Computed values

CCSD(T)//ωB97X-D3(BJ) gives electron-impact cracking of AlHCl gas to AlCl⁺ + H + 2e⁻ (remark: not checked against measurements) a thermochemical reaction threshold ΔE(0 K) of 10.73 eV.
CCSD(T)//ωB97X-D3(BJ) predicts that the gas-phase ion-pair formation e⁻ + GaH3(NCMe) → GaH3⁻ + MeCN⁺ + e⁻ (NCMe: acetonitrile) (remark: not checked against measurements) has a thermochemical reaction threshold ΔE(0 K) of 12.43 eV.